DFT results

HSE06 predicts that YSc5P6 (space group C2/m) has a calculated band gap of 0.0 eV.
r2SCAN gives SnRuCa4 (space group #15) a calculated band gap of 0.0 eV.